Simulation summary

Crystal & Symmetry & System & Functional & Remark & Result \\
\hline
La$_2$Pd$_6$Zn & P$\bar{3}$m1, No. 164 & - & BEEF-vdW & doubtful: it includes the strain energy of another functional's geometry & ΔH$_f$ -0.77 eV/atom \\
Si$_4$Ti$_2$V$_3$(010) slab & P2$_1$/c, No. 14 & 9.6 Å thick & DFT-LDA & - & vacuum work function 4.03 eV \\
Al$_8$NiZr$_2$ & P4/mmm, No. 123 & neutral Al$_\text{Zr}$, 33-atom simulation cell & TM & - & average DOS within approximately ±0.4 eV of the Fermi level 0.366 states/eV per atom \\
barium iodide & P31m, No. 157 & Se$_\text{I}$ (4-fold site), 1-in-18 replacement & HSE06@PBE & - & calculated widest gap in the density of states around E$_F$ 2.087 eV; calculated HOMO-LUMO gap 1.607 eV; total spin moment per cell 1 Bohr magnetons; largest atomic spin magnetic moment 0.276 Bohr magnetons \\
HfTiV8Si6 & C2 & neutral Si vacancy (10-fold site), 32-atom cell & HISS & - & average DOS within approximately ±0.4 eV of the Fermi level 0.481 states/eV per atom \\
Sc2ZrAl6 & P6/mmm & - & GGA-PBEsol & - & mean atomic volume 17.8 Å^3/atom \\
Al$_8$Ti(100) slab & I4/mmm, No. 139 & 8.6 Å thick & MVS & - & calculated band gap 0.00 eV \\
hexagonal GePd$_2$ & - & - & HSE06 hybrid DFT & - & average DOS within approximately ±0.4 eV of the Fermi level 0.182 states/eV per atom \\
LaYSbTe & R3m & Bi substituting for Sb, 1 in 7 & HSEsol & - & average DOS within approximately ±0.4 eV of the Fermi level 0.371 states/eV per atom \\
Ge$_3$SiSn$_4$ & Pmm2, No. 25 & neutral V$_\text{Sn}$ (site 4 of 4), 32-atom simulation cell & TM & - & average DOS within approximately ±0.4 eV of the Fermi level 0.227 states/eV per atom \\
BGa$_2$Ru$_2$Y & P4/mmm, No. 123 & Cu$_\text{Ru}$, 1-in-8 replacement & r2SCAN meta-GGA & - & substitution energy 1.57 eV \\
AlGaNSb & Cc, No. 9 & - & GGA-PBEsol & - & frequency of the lowest Γ-point optical mode (negative values denote imaginary frequencies) 84.98 cm⁻¹ \\
Pd$_2$Sn$_3$Y$_3$ & P31m, No. 157 & Pt$_\text{Pd}$, 1-in-6 replacement & GGA-PBEsol & - & substitution energy -0.49 eV \\
delafossite O$_2$PdRh & - & neutral V$_\text{Rh}$, 28-atom simulation cell, with respect to the elemental phases & GGA-PBEsol & - & formation energy E$_f$ 1.28 eV \\
MoNbTa$_6$ & Cmmm, No. 65 & neutral Nb$_\text{Ta}$ (next to 8 Ta), 32-atom simulation cell, with respect to the elemental phases & GGA-PBEsol & - & formation energy E$_f$ -0.04 eV \\
Cd$_4$HgS$_4$Se(010) slab & Imm2, No. 44 & 8.3 Å thick & r²SCAN+SOC & doubtful: it includes the strain energy of another functional's geometry & surface energy γ 0.38 J m⁻² \\
tetragonal lanthanum niobate & - & Re$_\text{Nb}$, 1-in-8 replacement & SCAN+rVV10 & - & total spin moment per cell 2.001 Bohr magnetons; largest atomic spin magnetic moment 1.430 Bohr magnetons \\
Ga4Al3Sb7 & R3 & - & HSE06 hybrid DFT & - & calculated widest gap in the density of states around E$_F$ 1.333 eV; calculated HOMO-LUMO gap 1.333 eV \\
AsO$_3$Sc & R3m, No. 160 & neutral V$_\text{Sc}$, 35-atom simulation cell & r2SCAN meta-GGA & - & total spin moment per cell 1 Bohr magnetons; largest atomic spin magnetic moment 0.133 Bohr magnetons \\
Ca6HfSe8 & Fm-3m & - & GGA-PBEsol & - & bulk modulus B 46 GPa \\
Cu$_2$Sc$_2$Sn(100) slab & P4/mbm, No. 127 & 10.6 Å thick & HSE06 hybrid DFT & doubtful: it includes the strain energy of another functional's geometry & surface energy γ 1.47 J m⁻² \\
TaRu2Fe & Fm-3m & (110) surface, 6.5 Å film & DFT-LDA & doubtful: it includes the strain energy of another functional's geometry & surface energy γ 3.08 J m⁻² \\
Sr6Sb3O2 & - & (101) film, about 15 Å thick (on the ordered crystal's own axes), with C for the outermost O & GGA-PBEsol & - & average DOS within approximately ±0.2 eV of the Fermi level 0.825 states/eV per atom \\
hafnium germanate(001) slab & P2$_1$2$_1$2, No. 18 & 11.0 Å thick & sX-LDA & - & calculated band gap 3.25 eV \\
RuO2 & Pa-3 & Ca substituting for Ru, 1 in 8 & r2SCAN meta-GGA & - & average DOS within approximately ±0.4 eV of the Fermi level 0.589 states/eV per atom \\
F$_2$OPb$_2$(100) slab & P4$_2$/nmc, No. 137 & 8.2 Å thick & r²SCAN+rVV10 & - & calculated band gap 3.91 eV \\
V3Ru5 & Pbam & - & r2SCAN meta-GGA & - & mean atomic volume 13.5 Å^3/atom \\
InSb$_2$Se(010) slab & P$\bar{1}$, No. 2 & 13.9 Å thick & HSE06 hybrid DFT & - & average nearest-neighbor distance ⟨d$_{NN}$⟩ 2.747 Å; slab thickness between the outermost nuclei 12.52 Å; smallest interatomic separation 2.664 Å \\
Ir$_5$V$_4$W(110) slab & P4/mmm, No. 123 & 7.7 Å thick & HSE06 hybrid DFT & doubtful: it includes the strain energy of another functional's geometry & surface energy γ 3.46 J m⁻² \\
AgBiF$_2$S(100) slab & Cmcm, No. 63 & 5.7 Å thick & GGA-PBEsol & - & ionization potential 6.36 eV \\
BiLi$_3$O$_4$ & P2/c, No. 13 & neutral V$_\text{Li}$ (site 2 of 3), 32-atom simulation cell, with respect to the elemental phases & r2SCAN meta-GGA & - & formation energy E$_f$ 5.29 eV \\
Pb$_8$SSe$_6$Sn$_2$Te$_3$ & Pm, No. 6 & - & SOGGA & doubtful: the gap is so narrow that the bands may be crossed or inverted & calculated band gap 0.02 eV \\